Relaxed structures from a DFT study of an S vacancy near the interface of amorphous Al2O3 on monolayer MoS2

They can include metastable forms and reference structures, such as a clean host or a free molecule. Learned potentials proposed many of the starting structures, and made any amorphous part.

A periodic cell (Al120H16Mo32O188S63, charge +1, net moment 1 μB), relaxed in HSE06+D3(BJ):
419
Lattice="12.6898 10.9897 0 -12.6898 10.9897 0 0 0 19.6064" pbc="T T T"
S 0.472 7.117 1.521
S 6.806 7.115 1.534
S 2.095 9.898 1.545
S 5.199 9.9 1.54
S -7.444 15.403 1.531
S 0.436 1.678 1.629
S -4.301 4.398 1.578
S -1.121 4.396 1.576
S 2.019 4.412 1.56
S -5.88 7.146 1.582
S 3.644 7.135 1.559
S -2.715 7.15 1.57
S -10.623 9.894 1.573
S -7.457 9.897 1.57
S -4.289 9.895 1.574
S -1.135 9.89 1.578
S 8.38 9.889 1.567
S -2.7 12.642 1.578
S 3.641 12.65 1.581
S 6.798 12.645 1.576
S 9.969 12.643 1.579
S -9.047 12.66 1.561
S -5.872 12.65 1.568
S 0.456 12.659 1.638
S -4.288 15.386 1.571
S -1.107 15.387 1.573
S 2.048 15.387 1.601
S 5.218 15.388 1.581
S -2.718 18.14 1.565
S 0.469 18.136 1.554
S 3.648 18.131 1.57
S -1.155 20.886 1.578
Mo -2.71 3.49 3.117
Mo 0.461 3.508 3.147
Mo 3.639 3.524 3.085
Mo -4.293 6.229 3.114
Mo -1.116 6.237 3.097
Mo 2.056 6.235 3.06
Mo 5.222 6.225 3.059
Mo -9.039 8.973 3.106
Mo -5.873 8.985 3.114
Mo -2.705 8.978 3.118
Mo 0.487 8.956 3.065
Mo 3.649 8.955 3.062
Mo 6.778 8.956 3.083
Mo 9.965 8.978 3.114
Mo -10.635 11.743 3.099
Mo -7.464 11.739 3.101
Mo -4.293 11.729 3.11
Mo -1.121 11.715 3.123
Mo 2.063 11.721 3.116
Mo 5.217 11.718 3.115
Mo 8.378 11.719 3.11
Mo 11.551 11.722 3.122
Mo -5.882 14.48 3.11
Mo -2.7 14.481 3.113
Mo 3.637 14.473 3.129
Mo 6.803 14.472 3.122
Mo -4.3 17.218 3.105
Mo -1.121 17.228 3.094
Mo 2.054 17.23 3.108
Mo 5.223 17.217 3.121
Mo 0.449 19.969 3.089
Mo 0.466 14.491 3.15
S -1.133 4.432 4.643
S 2.088 4.468 4.633
S -2.696 7.149 4.642
S 0.515 7.148 4.608
S 6.755 7.14 4.619
S 2.074 9.823 4.583
S 5.195 9.842 4.623
S -10.648 9.887 4.595
S -7.465 9.908 4.645
S -1.09 9.871 4.638
S 8.363 9.879 4.642
S -5.884 12.648 4.647
S -2.706 12.645 4.645
S 3.641 12.632 4.65
S 9.967 12.641 4.645
S -9.048 12.668 4.62
S -7.489 15.434 4.622
S -4.291 15.388 4.649
S -1.128 15.425 4.644
S -2.709 18.138 4.638
S 0.462 18.147 4.636
S -1.128 20.876 4.647
S 0.465 1.653 4.654
S -4.296 4.399 4.659
S -5.877 7.152 4.653
S -4.288 9.901 4.657
S 0.468 12.634 4.664
S 6.802 12.633 4.656
S 2.058 15.414 4.67
S 5.223 15.388 4.665
S 3.637 18.14 4.654
H -10.717 10.599 6.595
H 1.916 10.588 6.608
H -4.362 6.988 6.787
H -4.317 17.909 6.775
H -3.586 13.116 7.145
H 9.098 13.121 7.144
O -1.292 3.503 7.332
H -9.453 13.302 7.323
H 3.239 13.299 7.332
O -1.293 14.492 7.339
O 2.269 2.613 7.353
O 2.271 13.599 7.36
O -10.398 10.876 7.461
O 2.283 10.873 7.45
O -1.019 6.561 7.687
O -4.162 6.879 7.723
O -2.113 9.12 7.651
O -1.019 17.551 7.692
O -4.154 17.855 7.722
O -2.111 20.111 7.655
O -0.321 0.627 7.836
O -0.322 11.614 7.836
O -7.952 13.015 7.779
O 4.738 13.013 7.78
O 0.769 8.875 7.855
O -3.204 12.656 7.893
O 9.481 12.66 7.891
O 0.771 19.865 7.861
O -6.052 15.545 8.003
O 6.644 15.541 8.013
O 3.857 4.77 8.118
Al -0.664 4.877 8.125
O 1.09 5.324 8.057
O 3.86 15.759 8.119
Al -0.664 15.867 8.127
O 1.091 16.313 8.063
Al 1.364 1.291 8.225
Al -1.393 2.03 8.201
Al -2.438 7.531 8.19
Al -0.675 9.854 8.224
Al 1.362 12.281 8.228
Al -1.389 13.02 8.207
Al -2.434 18.522 8.194
Al -0.671 20.845 8.225
Al 0.787 7.125 8.302
O 2.745 7.556 8.307
Al 0.789 18.115 8.304
O 2.742 18.545 8.319
O -8.127 9.882 8.434
O 4.56 9.883 8.431
Al -7.434 14.581 8.413
Al 5.258 14.581 8.413
Al 2.201 4.026 8.486
Al -10.159 9.356 8.48
Al 2.532 9.356 8.477
Al 2.207 15.019 8.483
Al -5.561 6.062 8.617
O -7.068 7.122 8.592
O 5.622 7.123 8.591
Al -5.561 17.051 8.617
Al -7.519 11.59 8.703
Al 5.17 11.591 8.706
Al 3.965 6.395 8.779
Al 3.965 17.386 8.778
O -5.85 12.059 9.131
O 6.839 12.059 9.133
O 0.521 2.752 9.186
O 0.514 13.732 9.19
Al -7.16 8.715 9.377
Al 5.53 8.717 9.376
Al -4.133 12.383 9.404
Al 8.555 12.386 9.403
O -10.314 12.077 9.665
O 2.378 12.073 9.663
O -1.1 4.824 9.853
O -2.57 7.203 9.892
O -1.101 15.813 9.856
O -2.57 18.195 9.895
O -1.773 1.92 9.957
O 0.254 7.299 10
O -0.647 9.891 10.005
O -1.775 12.906 9.963
O 0.253 18.289 10.002
O -0.646 20.883 10.006
O 2.635 3.734 10.168
O -5.797 9.344 10.241
O 6.894 9.345 10.238
O -10.513 9.637 10.24
O 2.177 9.634 10.236
O -3.309 11.023 10.158
O 9.381 11.026 10.158
O -7.422 14.364 10.2
O 5.264 14.359 10.2
O 2.632 14.722 10.166
O -5.078 6.179 10.315
O -5.079 17.17 10.314
O 3.708 6.146 10.531
O -7.817 11.519 10.508
O 4.873 11.514 10.51
O 3.709 17.133 10.53
O -4.649 13.557 10.635
O 8.04 13.559 10.635
Al 1.616 2.355 10.653
Al -0.902 3.286 10.696
Al 1.615 13.342 10.652
Al -0.904 14.275 10.698
Al -1.145 6.4 10.751
Al -1.435 11.267 10.815
Al 11.255 11.27 10.813
Al -1.145 17.389 10.752
O -8.029 8.553 10.896
O 4.661 8.554 10.893
Al 0.597 8.833 10.902
Al -6.465 12.901 10.859
Al 6.226 12.901 10.861
Al 0.597 19.823 10.903
Al -9.548 11.118 10.952
Al 3.14 11.115 10.953
Al 4.004 4.433 11.11
Al -4.445 10.095 11.073
Al 8.245 10.097 11.072
Al 4.003 15.42 11.109
Al -3.741 7.133 11.311
Al -3.74 18.124 11.313
O 0.196 0.91 11.386
O 0.199 11.891 11.388
Al 3.434 7.544 11.639
Al 3.434 18.53 11.638
Al -7.043 9.948 11.738
Al 5.646 9.95 11.736
O 0.505 3.235 11.833
Al -5.837 5.602 11.786
O -3.512 8.825 11.826
O 9.178 8.828 11.826
O 0.504 14.219 11.834
Al -5.837 16.592 11.786
O -2.123 3.541 12.027
O -5.613 11.163 11.984
O 7.077 11.165 11.982
O -2.124 14.53 12.029
O -2.43 6.234 12.099
O 1.774 7.92 12.13
O -10.063 12.645 12.147
O 2.627 12.642 12.147
Al -3.833 14.107 12.064
Al 8.857 14.108 12.063
O -2.43 17.224 12.101
O 1.775 18.908 12.13
O -0.107 5.69 12.24
O -0.107 16.678 12.241
O 5.334 4.957 12.282
O -0.621 8.407 12.302
O 5.334 15.944 12.281
O -0.62 19.397 12.303
O -8.765 10.338 12.422
O 3.922 10.333 12.422
O -2.023 10.82 12.489
O 10.668 10.821 12.488
O 2.887 4.372 12.639
O -6.788 13.264 12.616
O 5.9 13.263 12.617
O 2.886 15.359 12.638
O -4.963 4.311 12.676
O -4.931 6.787 12.732
O 7.759 6.788 12.732
O -4.963 15.301 12.676
Al 0.778 1.531 12.915
Al 0.779 12.519 12.916
Al -2.127 9.099 12.995
Al -2.126 20.091 12.996
Al 1.017 4.424 13.088
Al -1.725 4.944 13.085
Al 0.476 7.157 13.117
Al 1.016 15.411 13.088
Al -1.724 15.933 13.086
Al 0.476 18.146 13.117
O -6.463 9.023 13.175
O 6.226 9.025 13.172
O -3.838 12.784 13.193
O 8.852 12.784 13.191
O 4.024 7.126 13.317
O 4.024 18.114 13.317
Al -5.579 12.235 13.602
Al 7.112 12.236 13.602
Al -9.472 13.693 13.611
Al 3.218 13.693 13.611
Al -2.343 12.029 13.695
Al 10.346 12.03 13.695
Al -6.582 14.798 13.675
Al 6.107 14.798 13.675
O -11.257 11.019 13.799
O 1.433 11.018 13.803
Al -9.523 10.831 13.866
Al 3.167 10.831 13.867
Al 3.4 5.587 14.004
Al 3.4 16.576 14.005
O -0.667 1.543 14.076
O 1.49 2.853 14.129
Al -4.558 5.72 14.092
O 1.571 5.875 14.127
Al -7.765 8.402 14.147
Al 4.926 8.404 14.145
O -0.666 12.531 14.078
O 1.491 13.841 14.129
Al -4.558 16.71 14.092
O 1.571 16.862 14.127
O -0.49 4.345 14.295
O -3.028 4.802 14.296
O -0.49 15.333 14.296
O -3.029 15.792 14.298
O -3.194 8.648 14.446
O 9.494 8.65 14.445
O 4.36 3.876 14.466
O 4.359 14.866 14.467
O -0.579 7.149 14.646
O -0.581 18.138 14.648
Al -5.186 9.144 14.734
Al 7.507 9.144 14.732
O -8.93 12.287 14.652
O 3.762 12.286 14.651
O -5.716 10.904 14.78
O 6.975 10.904 14.778
O -5.787 13.602 14.805
O 6.903 13.602 14.805
O -6.11 16.233 14.794
O 6.579 16.234 14.793
O -9.019 9.495 14.92
O 3.671 9.495 14.921
O -0.945 9.751 14.913
O -0.946 20.741 14.911
Al -12.414 10.958 15.101
Al 0.274 10.96 15.103
O -2.883 11.416 15.201
O 9.806 11.416 15.2
Al -0.081 2.833 15.372
Al -0.08 13.823 15.374
O -6.645 8.245 15.475
O 6.047 8.243 15.472
Al 0.079 5.644 15.642
Al 0.08 16.633 15.644
O -4.196 6.566 15.695
Al -2.533 7.126 15.731
O -4.195 17.556 15.695
Al -2.531 18.115 15.73
O 3.656 5.846 15.803
O 3.656 16.838 15.803
Al -2.753 4.35 16.016
Al -0.132 8.378 15.967
Al -2.631 9.791 15.996
Al 10.059 9.792 15.996
Al -2.752 15.34 16.017
Al -0.131 19.368 15.969
O -1.867 2.819 16.211
Al 4.464 4.325 16.22
O 1.157 9.642 16.243
O -1.867 13.809 16.211
Al 4.461 15.315 16.224
O 1.159 20.631 16.235
O 0.524 1.3 16.253
O 0.524 12.29 16.256
O -1.654 5.673 16.38
O -4.417 9.623 16.399
O 8.272 9.622 16.399
Al -8.578 12.428 16.397
Al 4.112 12.429 16.396
O -1.654 16.662 16.382
O 0.7 4.117 16.459
Al -9.789 9.526 16.497
Al 2.901 9.526 16.498
O 0.701 15.105 16.46
Al -5.564 5.508 16.572
O 0.991 7.009 16.589
Al -5.592 11.011 16.615
Al 7.1 11.012 16.613
Al -5.635 13.743 16.565
Al 7.055 13.743 16.565
Al -5.563 16.499 16.572
O 0.991 17.998 16.59
Al -2.816 12.387 16.658
Al 9.876 12.386 16.657
O -1.773 19.333 16.75
O 3.393 3.018 16.808
O -4.322 4.132 16.764
O -1.772 8.344 16.751
O 3.391 14.006 16.808
O -4.322 15.122 16.765
O -6.924 12.302 16.866
O 5.766 12.3 16.865
O -6.748 15.075 17.037
O 5.941 15.074 17.035
Al 2.657 6.61 17.091
O -4.502 12.429 17.12
O 8.189 12.429 17.12
Al 2.657 17.599 17.093
Al -7.09 8.074 17.162
Al 5.601 8.075 17.159
O -9.649 11.19 17.19
O 3.043 11.19 17.189
O -9.028 8.136 17.3
O 3.663 8.136 17.3
O -2.094 10.996 17.468
O 10.596 10.994 17.466
Al 1.998 3.823 17.59
O -6.337 6.65 17.649
Al 1.998 14.812 17.593
O 6.354 6.652 17.65
O -6.705 9.779 17.671
O 5.984 9.78 17.669
Al -11.302 11.767 17.666
Al 1.389 11.766 17.669
H -1.339 10.895 18.064
H 11.358 10.888 18.054
O 2.615 5.296 18.201
O 2.618 16.284 18.199
H -7.225 10.223 18.345
H 5.444 10.234 18.318
O 1.56 2.361 18.541
O 1.56 13.348 18.544
H 0.504 9.896 18.813
O 0.426 10.845 18.765
O -12.284 10.856 18.752
H 0.532 20.911 18.893
H 1.043 2.369 19.36
H 1.061 13.36 19.373

A periodic cell (Al120H16Mo32O188S63), relaxed in HSE06+D3(BJ):
419
Lattice="12.6898 10.9897 0 -12.6898 10.9897 0 0 0 19.6064" pbc="T T T"
S 1.979 4.496 1.546
S 5.188 4.497 1.518
S 0.434 7.2 1.511
S 3.597 7.212 1.475
S 6.749 7.196 1.525
S 2.049 9.962 1.54
S 5.152 9.965 1.529
S 0.391 1.757 1.627
S -4.347 4.473 1.58
S -1.166 4.476 1.57
S -5.927 7.218 1.587
S -2.761 7.227 1.571
S -10.671 9.965 1.582
S -7.504 9.968 1.572
S -4.341 9.97 1.577
S -1.193 9.969 1.575
S 8.341 9.968 1.559
S 11.489 9.973 1.583
S -9.094 12.728 1.553
S -5.925 12.727 1.564
S -2.754 12.719 1.58
S 0.406 12.732 1.637
S 3.594 12.722 1.577
S 6.752 12.717 1.573
S 9.928 12.721 1.58
S -4.341 15.464 1.565
S -1.159 15.461 1.578
S 1.996 15.458 1.606
S 5.172 15.459 1.585
S -2.769 18.215 1.567
S 0.418 18.208 1.563
S 3.6 18.199 1.577
Mo 2.054 6.338 3.026
Mo 5.129 6.328 3.028
Mo 3.604 8.978 3.032
Mo -2.753 3.569 3.115
Mo 0.42 3.597 3.132
Mo 3.59 3.599 3.068
Mo -4.336 6.303 3.117
Mo -1.15 6.313 3.086
Mo -9.085 9.044 3.109
Mo 0.436 9.033 3.056
Mo 6.734 9.034 3.069
Mo -5.921 9.058 3.119
Mo -2.754 9.054 3.119
Mo 9.916 9.054 3.113
Mo -10.681 11.823 3.098
Mo -7.514 11.815 3.098
Mo -4.348 11.806 3.11
Mo -1.172 11.789 3.123
Mo 2.021 11.787 3.106
Mo 5.165 11.782 3.103
Mo 8.332 11.794 3.105
Mo 11.509 11.801 3.124
Mo 3.589 14.542 3.13
Mo 6.758 14.541 3.123
Mo -5.937 14.567 3.097
Mo -2.756 14.559 3.112
Mo -4.363 17.292 3.096
Mo -1.175 17.302 3.099
Mo 2.004 17.3 3.115
Mo 5.177 17.287 3.126
Mo 0.398 20.041 3.097
Mo 0.414 14.56 3.153
S -1.167 4.516 4.64
S 5.132 4.545 4.606
S 2.06 4.567 4.617
S -2.729 7.221 4.641
S 0.5 7.227 4.595
S 6.676 7.221 4.606
S -1.135 9.944 4.634
S 2.039 9.872 4.571
S 5.138 9.887 4.609
S -10.695 9.966 4.596
S -7.513 9.985 4.646
S 8.311 9.953 4.635
S -5.94 12.738 4.642
S -2.76 12.723 4.642
S 3.596 12.692 4.645
S 9.92 12.721 4.641
S -9.095 12.753 4.612
S -4.355 15.47 4.645
S -1.184 15.497 4.646
S -2.775 18.211 4.636
S 0.409 18.218 4.642
S -1.178 20.954 4.649
S 0.425 1.746 4.653
S -4.338 4.47 4.659
S -5.921 7.224 4.657
S -4.337 9.978 4.658
S 0.427 12.696 4.662
S 6.749 12.694 4.652
S 2.009 15.478 4.673
S 5.177 15.454 4.667
S 3.59 18.211 4.658
H -10.701 10.62 6.597
H 1.962 10.607 6.592
H -4.35 6.973 6.78
H -4.324 17.928 6.774
H 9.06 12.945 7.069
H -3.617 12.966 7.078
O -1.288 3.492 7.332
H -9.468 13.3 7.327
H 3.227 13.298 7.333
O -1.287 14.483 7.336
O 2.257 2.614 7.369
O 2.261 13.6 7.371
O -10.405 10.881 7.478
O 2.28 10.876 7.462
O -1.021 6.554 7.694
O -4.163 6.876 7.721
O -2.117 9.118 7.664
O -1.021 17.546 7.697
O -4.157 17.859 7.72
O -2.115 20.109 7.666
O -0.33 0.625 7.839
O -0.329 11.613 7.841
O -7.957 13.015 7.788
O 4.733 13.014 7.789
O 0.764 8.871 7.867
O -3.218 12.624 7.879
O 9.464 12.618 7.873
O 0.766 19.863 7.869
O -6.051 15.543 8.012
O 6.639 15.542 8.016
O 3.86 4.773 8.12
Al -0.666 4.867 8.124
O 1.088 5.322 8.065
O 3.859 15.761 8.122
Al -0.665 15.86 8.126
O 1.089 16.312 8.07
Al 1.349 1.296 8.24
Al -1.429 2.013 8.172
Al -2.439 7.526 8.189
Al -0.677 9.852 8.227
Al 1.352 12.281 8.235
Al -1.419 13.006 8.182
Al -2.438 18.517 8.193
Al -0.674 20.844 8.228
Al 0.781 7.121 8.303
O 2.741 7.555 8.317
Al 0.783 18.112 8.307
O 2.739 18.546 8.327
O -8.129 9.882 8.436
O 4.561 9.884 8.434
Al -7.434 14.581 8.412
Al 5.256 14.581 8.414
Al 2.209 4.034 8.485
Al -10.168 9.355 8.483
Al 2.522 9.354 8.477
Al 2.207 15.022 8.487
Al -5.563 6.063 8.614
O -7.07 7.123 8.593
O 5.622 7.124 8.593
Al -5.561 17.052 8.614
Al -7.521 11.589 8.702
Al 5.17 11.589 8.704
Al 3.966 6.398 8.777
Al 3.965 17.387 8.779
O -5.851 12.054 9.132
O 6.839 12.054 9.134
O 0.515 2.751 9.213
O 0.515 13.737 9.21
Al -7.163 8.716 9.376
Al 5.529 8.717 9.375
Al -4.132 12.378 9.403
Al 8.559 12.378 9.404
O -10.323 12.078 9.676
O 2.369 12.072 9.672
O -1.805 1.914 9.929
O -1.101 4.81 9.853
O -2.57 7.194 9.892
O -1.797 12.903 9.939
O -1.101 15.803 9.855
O -2.571 18.188 9.896
O 0.249 7.293 10.004
O -0.65 9.891 10.01
O 0.248 18.285 10.006
O -0.648 20.884 10.011
O 2.644 3.741 10.167
O -5.8 9.341 10.242
O 6.891 9.341 10.243
O -10.519 9.638 10.245
O 2.172 9.633 10.24
O -3.314 11.016 10.164
O 9.375 11.015 10.165
O -7.419 14.365 10.202
O 5.269 14.362 10.203
O 2.642 14.724 10.168
O -5.08 6.179 10.312
O -5.079 17.169 10.313
O 3.713 6.147 10.532
O -7.819 11.519 10.508
O 4.871 11.516 10.511
O 3.712 17.133 10.534
O -4.649 13.553 10.632
O 8.041 13.553 10.633
Al 1.628 2.369 10.659
Al -0.886 3.255 10.674
Al -1.147 6.382 10.746
Al 1.625 13.35 10.658
Al -0.889 14.252 10.679
Al -1.147 17.375 10.749
Al -1.45 11.266 10.81
Al 11.235 11.267 10.809
O -8.034 8.555 10.895
O 4.657 8.557 10.893
Al 0.591 8.828 10.903
Al -6.465 12.901 10.857
Al 6.226 12.9 10.86
Al 0.591 19.819 10.906
Al -9.549 11.117 10.953
Al 3.14 11.112 10.952
Al 4.01 4.436 11.111
Al -4.448 10.088 11.078
Al 8.242 10.088 11.082
Al 4.009 15.422 11.112
Al -3.738 7.125 11.309
Al -3.738 18.118 11.313
O 0.157 0.934 11.386
O 0.169 11.912 11.388
Al 3.431 7.545 11.637
Al 3.432 18.531 11.639
Al -7.045 9.947 11.736
Al 5.644 9.949 11.736
O 0.513 3.241 11.836
Al -5.835 5.597 11.784
O -3.511 8.818 11.825
O 9.18 8.82 11.831
O 0.511 14.225 11.837
Al -5.835 16.588 11.784
O -2.112 3.519 12.019
O -5.614 11.159 11.985
O 7.076 11.161 11.986
O -2.114 14.512 12.021
O -2.433 6.216 12.095
O 1.771 7.917 12.13
O -10.066 12.645 12.148
O 2.624 12.641 12.149
Al -3.828 14.102 12.058
Al 8.863 14.103 12.058
O -2.432 17.208 12.098
O 1.772 18.905 12.132
O -0.108 5.689 12.242
O -0.108 16.677 12.243
O 5.336 4.957 12.286
O -0.622 8.409 12.309
O 5.336 15.945 12.286
O -0.621 19.399 12.311
O -8.766 10.338 12.422
O 3.921 10.334 12.422
O -2.031 10.818 12.49
O 10.658 10.82 12.49
O 2.889 4.372 12.64
O -6.789 13.261 12.615
O 5.899 13.261 12.617
O 2.889 15.359 12.64
O -4.96 4.305 12.669
O -4.928 6.781 12.73
O 7.76 6.782 12.731
O -4.961 15.295 12.669
Al 0.766 1.539 12.911
Al 0.77 12.525 12.914
Al -2.129 9.101 12.998
Al -2.125 20.093 13.006
Al 1.018 4.426 13.091
Al -1.721 4.925 13.077
Al 0.471 7.156 13.119
Al 1.018 15.413 13.091
Al -1.722 15.918 13.08
Al 0.472 18.144 13.12
O -6.462 9.019 13.17
O 6.227 9.021 13.17
O -3.84 12.782 13.19
O 8.849 12.783 13.19
O 4.023 7.129 13.315
O 4.024 18.116 13.317
Al -5.579 12.232 13.601
Al 7.111 12.233 13.602
Al -9.475 13.692 13.614
Al 3.216 13.692 13.615
Al -2.346 12.029 13.696
Al 10.344 12.03 13.697
Al -6.583 14.793 13.675
Al 6.107 14.794 13.676
O -11.264 11.021 13.783
O 1.427 11.019 13.792
Al -9.529 10.83 13.864
Al 3.162 10.831 13.865
Al 3.403 5.587 14.001
Al 3.402 16.576 14.005
O -0.672 1.545 14.078
O 1.49 2.853 14.131
Al -4.552 5.709 14.085
O 1.572 5.875 14.127
Al -7.763 8.403 14.145
Al 4.926 8.405 14.145
O -0.67 12.532 14.079
O 1.49 13.841 14.132
Al -4.553 16.7 14.087
O 1.572 16.863 14.128
O -0.489 4.341 14.296
O -3.026 4.783 14.291
O -0.489 15.33 14.297
O -3.028 15.774 14.292
O -3.2 8.648 14.444
O 9.486 8.646 14.446
O 4.359 3.872 14.468
O 4.359 14.863 14.471
O -0.584 7.146 14.65
Al -5.182 9.141 14.733
Al 7.507 9.142 14.733
O -8.935 12.283 14.652
O 3.756 12.284 14.653
O -0.584 18.134 14.651
O -5.717 10.9 14.779
O 6.971 10.901 14.779
O -5.787 13.597 14.803
O 6.903 13.598 14.804
O -6.107 16.228 14.788
O 6.584 16.229 14.787
O -9.011 9.5 14.918
O 3.675 9.499 14.919
O -0.952 9.751 14.914
O -0.958 20.74 14.906
Al -12.41 10.944 15.095
Al 0.278 10.951 15.101
O -2.89 11.415 15.199
O 9.798 11.416 15.199
Al -0.082 2.827 15.375
Al -0.082 13.818 15.376
O -6.643 8.243 15.473
O 6.046 8.243 15.471
Al 0.077 5.639 15.645
Al 0.076 16.628 15.648
O -4.189 6.556 15.687
Al -2.528 7.12 15.728
O -4.191 17.544 15.69
Al -2.53 18.11 15.729
O 3.661 5.85 15.795
O 3.658 16.838 15.799
Al -2.754 4.341 16.014
Al -0.132 8.375 15.972
Al -2.633 9.79 15.998
Al 10.055 9.79 15.998
Al -2.755 15.332 16.015
Al -0.133 19.363 15.973
O 0.524 1.291 16.249
O -1.867 2.812 16.216
Al 4.455 4.323 16.226
O 1.165 9.63 16.211
O -1.869 13.802 16.214
Al 4.453 15.313 16.23
O 1.169 20.611 16.183
O 0.525 12.285 16.252
O -1.656 5.665 16.379
O -4.419 9.619 16.398
O 8.268 9.619 16.399
Al -8.582 12.421 16.397
Al 4.108 12.423 16.4
O -1.658 16.655 16.38
O 0.698 4.112 16.461
Al -9.79 9.523 16.492
Al 2.902 9.526 16.495
O 0.698 15.101 16.463
Al -5.564 5.501 16.565
O 0.989 7.001 16.592
Al -5.595 11.006 16.615
Al 7.095 11.007 16.616
Al -5.639 13.736 16.564
Al 7.053 13.738 16.565
Al -5.565 16.49 16.566
O 0.986 17.988 16.594
O -1.775 8.339 16.749
Al -2.817 12.379 16.661
Al 9.875 12.377 16.663
O -1.777 19.329 16.747
O 3.387 3.01 16.805
O -4.324 4.126 16.76
O 3.386 14 16.808
O -4.325 15.114 16.761
O -6.927 12.296 16.861
O 5.763 12.298 16.863
O -6.751 15.069 17.03
O 5.939 15.07 17.03
Al 2.659 6.61 17.084
O -4.506 12.423 17.12
O 8.185 12.424 17.121
Al 2.655 17.598 17.09
Al -7.091 8.069 17.159
Al 5.6 8.07 17.159
O -9.658 11.186 17.19
O 3.033 11.188 17.193
O -9.029 8.132 17.293
O 3.662 8.133 17.293
O -2.097 10.985 17.463
O 10.592 10.979 17.462
Al 1.998 3.822 17.592
O -6.337 6.645 17.639
O 6.351 6.644 17.64
Al 1.995 14.809 17.598
O -6.708 9.773 17.671
O 5.98 9.773 17.67
Al -11.303 11.779 17.67
Al 1.384 11.773 17.673
H 11.361 10.848 18.04
H -1.329 10.87 18.046
O 2.637 5.29 18.183
O 2.632 16.279 18.189
H -7.199 10.201 18.376
H 5.489 10.2 18.375
O 1.561 2.366 18.546
O 1.556 13.35 18.548
O -12.329 10.841 18.676
O 0.37 10.853 18.713
H 0.564 9.969 19.012
H 0.625 21.06 19.172
H 1.035 2.373 19.361
H 1.05 13.356 19.376
